We ran rev-vdW-DF2 on solid Hf(C5Me5)(C6H13N2)(Me)2 (C6H13N2 has SMILES CCN=C(C)[N-]CC) (crystal type: molecular, space group: P212121, formula units per primitive cell: 4) and found that its mass per unit volume is 1.593 g/cm³, its minimum lattice parameter, min(a, b, c) is 8.016 Å, its intermediate lattice parameter is 15.214 Å and its longest lattice parameter is 15.629 Å.
We ran r2SCAN+rVV10 on the tetragonal (P42/nmc) phase of ZrO<sub>2</sub> with cation-site Nb on 3.12% of cation sites and anion-site N on 1.56% of anion sites (fully relaxed, single Zr<sub>31</sub>NbO<sub>63</sub>N SQS) and found that its density (ρ) is 6.095 g/cm³ and its effective polar optical phonon frequency is 211 1/cm.
When solid In2(C2H6NO)2(Me)4 (C2H6NO has SMILES CN(C)[O-]) (molecular solid in P21/c, primitive cell of 2 formula units, assumed to pack like the corresponding gallium compound) is calculated with rev-vdW-DF2 (remark: the real compound may be bridged, and far less volatile), the mass per unit volume is 1.867 g/cm³, the lattice parameter along the unique axis is 8.718 Å and the Γ-point frequency of the lowest optical branch is 28 1/cm.
When Fe-doped wurtzite GaN with Fe on 25% of cation sites (fully relaxed, single Ga<sub>36</sub>Fe<sub>12</sub>N<sub>48</sub> SQS) is calculated with r2SCAN+rVV10 (remark: an electronic state is unsure), the density (ρ) is 5.822 g/cm³.